Calculated properties

| Crystal | Case | Functional | Remark | s-orbital spin population in the atom's PAW sphere [electrons] | p spin population ρ_p inside the atom's PAW sphere [electrons] | d contribution to the atomic spin moment inside the PAW sphere [electrons] |
|---|---|---|---|---|---|---|
| amorphous GaZnO_x (Ga/Zn = 5/1) | Ga atom (neighbours O at 1.84, 1.88 and 1.89 Å; H at 1.86 Å; nearest metal Ga at 2.67 Å; 1.53 Å from the defect) at an O vacancy holding one H (charge 0; as H on metal; the missing O was bonded to 3 Ga; nearest metals Ga at 1.5 Å, Ga at 1.8 Å, Ga at 2.1 Å, Ga at 3.2 Å and Ga at 3.7 Å) | LAK on r2SCAN geometries | a learned potential made the glass; this form is never the stable one in HSE06 | 0.034 | 0.046 | 0.018 |